DFT results

We ran PET-OMat-S (machine-learned potential) on Be2HgZnSeTe3 (space group Pmm2) and found that its shear modulus (Hill average) is 25.81 GPa, its Young's modulus (Hill average) is 65.86 GPa, its Poisson's ratio (Hill average) is 0.276, its longitudinal speed of sound in a polycrystal is 3.749 km/s, its transverse speed of sound in a polycrystal is 2.086 km/s and its elastic Debye temperature is 233.2 K.

We ran EAM (force field) on orthorhombic Co5Ni7 (space group Cmmm, orthorhombic) and found that its volume is 11.0 Å³ per atom.

When Mn4CrSi3 (space group I4/mcm) is calculated with r²SCAN (remark: doubtful), the net moment is 1.31 μB per atom.

When tetragonal PtPd2Al (space group P4/mmm, tetragonal) is calculated with r²SCAN, the bulk modulus is 204 GPa.

We ran MACE-MPA-0 (machine-learned potential) on FeCoPt (space group P63/mmc) and found that its bulk modulus is 209 GPa.

We ran BEEF-vdW on tetragonal TaRhCoZn (space group I-4m2, tetragonal) and found that its density of states within about 0.2 eV of the Fermi level is 0.389 states/eV per atom and its mean Fermi velocity is 4.930 10⁵ m/s.

When trigonal VIr4Si5 (space group P3m1, trigonal) is calculated with HSE, the volume is 15.3 Å³ per atom.

When tetragonal Mn4CoPtNi4 (space group P4/m, tetragonal) (+2% biaxial strain in the (001) plane) is calculated with CHGNet 0.3.0 (machine-learned potential) (remark: not the ground state), the energy relative to the unstrained cell is 0.532 meV/atom and the mean in-plane stress, positive in tension is 0.108 GPa.